Simulation summary

LAK with a full core hole on r²SCAN geometries gives an O atom (neighbours Ga at 1.89 Å (which has 4 O), In at 2.20 Å (5 O), In at 2.23 Å (6 O), In at 2.35 Å (5 O)) in amorphous 2:1:2 indium-gallium-zinc oxide (defect-free, melt-quenched sample 5, broadened by 1 eV, energy scale aligned to the experimental peak of ZnO) (remark: such values missed their lab check; a learned potential made the glass) an onset of the O K-edge absorption (where the cross-section reaches 0.25 Mb) of 531.41 eV, a centroid of the O K-edge absorption (over 528 to 548 eV) of 538.81 eV, a peak energy of the O K-edge absorption (1st of 3 peaks) of 533.2 eV, a peak energy of the O K-edge absorption (2nd of 3 peaks) of 539.8 eV and a peak energy of the O K-edge absorption (3rd of 3 peaks) of 544.7 eV. CCSD(T) with measured sublimation enthalpies predicts that the reaction MoCp(CO)2(NO)(g) + 29/10 CH3OH(g) → Mo(s) + 4/5 CpH(g) + 59/10 HCHO(g) + 1/2 N2(g) has a reaction enthalpy at 298 K of 2.67 eV. HSE06 on r²SCAN geometries predicts that a Ga atom (bonded to 4 O; 3.96 Å from the defect) at interstitial H (charge +1; as a hydroxyl; nearest metals Zn at 2.3 Å, Ga at 2.3 Å, Zn at 2.8 Å, Ga at 2.9 Å and Ga at 3.0 Å) in amorphous 1:3:2 indium-gallium-zinc oxide (remark: such values missed their lab check; a learned potential made the glass; includes a lasting rearrangement of the glass) has a quadrupole coupling C_Q of ⁷¹Ga of 12.4 MHz. PBEsol on HSE06 geometries gives a Pt<sub>Hf</sub> center in ordered Hf<sub>0.5</sub>Zr<sub>0.5</sub>O<sub>2</sub> in #7 (polar orthorhombic phase, Hf and Zr in alternate (001) planes, charge +1, spin 1/2, about C1 symmetry, nucleus: Pt with 6 O at 1.92 to 2.06 Å, part of the defect, 1.92 Å from the atom with the most spin) (remark: transition-metal guests' couplings missed their lab check; much of the isotropic part may be the PAW potential's error; the orbital term is left out, and may be large) an isotropic ¹⁹⁵Pt hyperfine coupling a of -461 MHz. HSE06 ΔSCF on r²SCAN+rVV10 geometries gives an O atom (in C2H6ClO3Si; bonded to 2 O) of the adsorbed product of the step O-SiMe2Cl* + O3 → O-SiMeCl(OOOMe)* (earlier: SiMe2Cl2 binds at O-H and loses Cl as HCl) on (101)-oriented α-cristobalite SiO<sub>2</sub> with a single-silanol surface concentration of 4.9 × 10¹⁴ cm⁻² (surface coverage 0.61 nm⁻²) (remark: its lab check passed, but had no case like this; the product may have lower forms; less sure, as electrons probably drifted into a level that the hole pulls down) a core-level O 1s binding energy (from the vacuum level of the adsorbate-free surface, calibrated to one measured line) of 541.08 eV and a core-level O 1s binding-energy shift (relative to the substrate's own line) of 3.13 eV. PBEsol on r²SCAN geometries gives rhodium interstitial in amorphous Si<sub>4</sub>O<sub>5</sub>N<sub>2</sub> (q = +2, E<sub>F</sub> = E<sub>g</sub>/2 above the VBM, average of the lowest-energy sites of all cells) (remark: not checked against measurements; a learned potential made the glass) a solution energy (against bulk Rh) of 5.33 eV and a solution energy (against a free Rh atom) of -1.35 eV. r²SCAN predicts that P bound to the Rh vacancy in RhAl in #221 (P coordinated by 8 Al and 6 Rh) (remark: not checked against measurements; the small cell strains the interstitial, raising its energy) has a binding energy of interstitial P to the vacancy (positive if they attract, without zero-point energy) of 4.01 eV and a binding energy of interstitial P to the vacancy (positive if they attract, with zero-point energy) of 4.05 eV. HSE predicts that H<sub>i</sub>–Mg<sub>Ti</sub> in anatase (TiO<sub>2</sub>) (charge 0, spin 1/2, about Cs symmetry, nucleus: H with 1 O at 0.97 Å, part of the defect, 4.58 Å from the atom with the most spin) (remark: this charge is never the stable one) has a principal ¹H hyperfine value (smallest in size) of -0.69 MHz, a principal ¹H hyperfine value (middle in size) of -0.76 MHz and a principal ¹H hyperfine value (largest in size) of 1.43 MHz. r²SCAN+rVV10 gives the band of the O-H stretch of weakly hydrogen-bonded OH bonded to two Al (mixed with the O-H stretch of hydrogen-bonded OH bonded to two Al; one mode per cell) at the reacting site after the step O-H* + SiH2Cl2 → O-SiH2Cl* + HCl on hydroxylated (0001) surface of α-Al<sub>2</sub>O<sub>3</sub> at a bridging OH coverage of 15.3 nm⁻² (1.4 nm² supercell) (remark: not checked against measurements; the product may have lower forms) an infrared intensity (per cell, field normal to the surface) of 120 km/mol. rev-vdW-DF2 gives the band of the in-plane vibration of H bonded to three Ru (the 2nd highest in wavenumber of 3 such; one mode per cell) at the reacting site after the step SiH2Cl* → SiH2* + Cl* (earlier: SiH2Cl2 dissociates at its bond to Cl) on bare Ru(0001) (1.0 nm² cell) (remark: not checked against measurements; two H had left the Si atom beforehand, which the equation doesn't show; the product may have lower forms) an infrared intensity (per cell, field normal to the surface) of 0.1 km/mol. HSE06 + one-dimensional multiphonon theory gives a N<sub>O</sub> center in tetragonal GeO<sub>2</sub> (M<sub>tot</sub> = 0 μ_B at q = +5, M<sub>tot</sub> = 1 μ_B at q = +4, metastable state at q = +5) (remark: it has rearranged away from the named sites; the same atoms are lower as another defect; an unsure charge correction; from an extrapolated curve; other routes probably dominate; such values missed their lab check badly, and real capture can be far faster) a direct multiphonon capture cross-section at 300 K (electron capture at charge +5) of 1.2e-20 cm², a direct multiphonon capture cross-section at 150 K (electron capture at charge +5) of 1.9e-21 cm², a direct multiphonon capture cross-section at 450 K (electron capture at charge +5) of 1.1e-19 cm², a direct multiphonon capture coefficient at 300 K (electron capture at charge +5) of 2.7e-13 cm³/s and an activation energy of the capture cross-section near 300 K (electron capture at charge +5) of 0.12 eV. transition-state theory on PBEsol with r²SCAN+rVV10's prefactor predicts that a single Ni adatom at a triangular-microfacet step edge (B step) on the (111) face of Ir (remark: the same calculation in r2SCAN+rVV10 missed its lab check on barriers; the prefactor is assumed, and may be tenfold off) has a rate per path of descending the step by exchange (25 °C) of 9.5e-05 s⁻¹, a rate per path of descending the step by exchange (100 °C) of 0.19 s⁻¹, a rate per path of descending the step by exchange (250 °C) of 1200 s⁻¹ and a rate per path of descending the step by exchange (400 °C) of 140000 s⁻¹. ωB97M-V//r²SCAN+rVV10 predicts that the ligand transfer F* + BCl3 → Cl* + BFCl2, which hands Cl to a top Hf atom (originally bonded to 6 F) on (100) HfF<sub>4</sub> surface (surface unit cell of 1.52 nm²) (remark: r2SCAN+rVV10 missed its lab check on barriers; a more strongly bound state lies off this path) has an overall barrier (largest rise from any state to a later one, desorption included) of 0.28 eV. r²SCAN ΔSCF predicts that an In atom (neighbours O at 2.07, 2.14, 2.19, 2.25, 2.29, 2.37 and 2.55 Å; nearest metal In at 3.02 Å) in amorphous 4:1:1 indium-gallium-zinc oxide (quenched structure 7, no defects) (remark: not checked against measurements; a learned potential made the glass) has a core-level In 3d binding-energy shift (relative to its element's mean in the defect-free film) of -0.07 eV. HSE gives Si<sub>Hf</sub>–Si<sub>Hf</sub> in monoclinic HfO<sub>2</sub> in #14 (charge -1, spin 1/2, about C1 symmetry, nucleus: O with 1 Si at 1.67 Å and 2 Hf at 2.12 to 2.19 Å, 1.67 Å from the atom with the most spin) (remark: this charge is never the stable one) a net p spin on the atom (in its PAW sphere) of 0.032 electrons. r²SCAN predicts that an O atom (bonded to 1 In and 3 Zn; 3.33 Å from the defect) at interstitial H (charge -1; as a hydroxyl; nearest metals Zn at 2.5 Å, Zn at 2.6 Å, Ga at 2.6 Å, Zn at 2.7 Å and Zn at 3.0 Å) in amorphous 5:1:6 indium-gallium-zinc oxide (remark: such values missed their lab check; a learned potential made the glass; it may ionize in a larger cell; metals trap two of the electrons, and in HSE06 such forms are almost never as stable as charge +1; includes a lasting rearrangement of the glass) has a quadrupole coupling C_Q of ¹⁷O of -1.58 MHz and a field-gradient asymmetry η of 0.49. HSE gives Re on Zn's site in wurtzite ZnO in P63mc (charge +3, spin 1, about C3v symmetry, nucleus: O with 1 Re at 1.86 Å and 3 Zn at 2.12 to 2.23 Å, 1.86 Å from the atom with the most spin, mean of 3 alike) an isotropic ¹⁷O hyperfine coupling a of -2.75 MHz, an axial ¹⁷O hyperfine coupling b (A∥ = a + 2b) of -8.09 MHz, a quadrupole coupling eQVzz/h of ¹⁷O of 4.09 MHz, a field-gradient asymmetry η of 0.60, a net spin on the atom (in its Voronoi cell) of 0.089 electrons and a net s spin on the atom (in its PAW sphere) of 0.001 electrons. r²SCAN+rVV10 gives SiH(NMe2)3 adsorbed on bare GaN(10-10) (molecular adsorption, coverage 1.01 nm⁻²) (remark: at best metastable, as a reacted form is lower in r2SCAN+rVV10) a deformation energy of the surface of 0.37 eV, a deformation energy of the adsorbate of 0.82 eV, an interaction energy of the deformed adsorbate and surface of -3.36 eV and a nonlocal dispersion term of the adsorption energy of -0.76 eV. LAK on r²SCAN geometries predicts that an O atom (bonded to 2 In and 1 Ga; 3.02 Å from the defect) at an O vacancy holding two H (charge +2; as one H on metal and a hydroxyl; the missing O was bonded to 2 In and 1 Ga; nearest metals Ga at 1.8 Å, In at 2.3 Å, In at 2.9 Å, In at 3.7 Å and Ga at 3.7 Å) in In-Ga-O in the amorphous phase (In:Ga at. ratio 1:1) (remark: such values missed their lab check; a learned potential made the glass) has a quadrupole coupling C_Q of ¹⁷O of 4.17 MHz. rev-vdW-DF2//r²SCAN+rVV10 predicts that the reaction O-Sn(tBu)(NMe2)2* + H2O → O-Sn(tBu)(NMe2)(OH)* + HNMe2 (co-reactant's ligand exchange; following O-H* + Sn(tBu)(NMe2)3 → O-Sn(tBu)(NMe2)2* + HNMe2; the grafted Sn is bonded to one O of the surface) on hydroxylated rutile SnO<sub>2</sub>(110) at terminal and bridging OH coverages of 4.7 and 4.7 per nm² (surface cell area 1.29 nm²) (remark: r2SCAN+rVV10 missed its lab check on barriers; a lower path may exist; other bonds change too; sensitive to the slab's thickness) has a reverse barrier (from the adsorbed products) of 0.56 eV and an overall barrier (largest rise from any state to a later one, desorption included) of 0.46 eV. HSE predicts that diffusion of interstitial ruthenium in wurtzite BeO (path: the lowest for long-range travel within one plane, charge +1) (remark: a rival form or path lies close; the supercell may bias an open shell's anisotropy; not checked against measurements) has a lowest principal value of the saddle's elastic dipole less the ground state's orientation average (positive if it expands the crystal) of -12.5 eV, a middle principal value of the saddle's elastic dipole less the ground state's orientation average (positive if it expands the crystal) of 0.2 eV and a highest principal value of the saddle's elastic dipole less the ground state's orientation average (positive if it expands the crystal) of 8.9 eV. LAK on r²SCAN geometries predicts that a Zn atom (neighbours O at 1.95, 2.01, 2.18 and 2.44 Å; H at 1.63 Å; nearest metal Zn at 2.65 Å; 1.63 Å from the defect) at interstitial H (charge -1; as H on metal; nearest metals Zn at 1.6 Å, Zn at 1.7 Å, In at 2.8 Å, Zn at 2.8 Å and Zn at 3.3 Å) in In-Zn-O in the amorphous phase (In:Zn at. ratio 1:2) (remark: such values missed their lab check; a learned potential made the glass; usually not the lowest form at this charge) has a quadrupole coupling C_Q of ⁶⁷Zn of 30.4 MHz and a field-gradient asymmetry η of 0.65. r²SCAN predicts that the 180-degree domain wall lying in (010) in ferroelectric Pca21 ZrO<sub>2</sub> (with the tetragonal pattern reversed and the polar layers in register, which is locally Pbca) (remark: not checked against measurements) has a barrier for the whole wall to move one step (with oxygen staying in its cation tetrahedron) of 470.1 mJ/m² and a change in polarization across the wall (with oxygen staying in its cation tetrahedron) of 103.1 μC/cm². r²SCAN+rVV10 predicts that the etch step *PdBr + *Br → PdBr2(g) (the Pd is an adatom, and takes Br from the terrace) on Pd(111) whose terrace holds 1.0 Br atoms per nm² (surface unit cell of 1.05 nm²) (remark: not checked against measurements; another form of the site takes a further ligand with no barrier; r2SCAN+rVV10's magnetism here may be an artefact; the open-shell product is less sure) has a reaction energy (to the separated products) of 4.31 eV.